DFT results

At the r2SCAN level, wurtzite-phase AlN in which 2.08% of the anions are replaced by carbon and 2.08% by oxygen (stress: 0, cell: Al₄₈CN₄₆O, polarization switching: homogeneous, path: via layered hexagonal) (remark: not checked against measurements) shows a switching barrier of 222.9 meV per formula unit, an energy of the reversed state relative to the start, with the dopants left in place of 0.0 meV per formula unit and a spontaneous polarization (half the charge switched along c) of 129.4 μC/cm².